Computed values

Formula	Space group	Method	Real part ε1 of the complex permittivity for 633 nm light	Imaginary part of the relative permittivity at 633 nm
SrIrSi	P2₁3	DFT-r2SCAN	7.0	21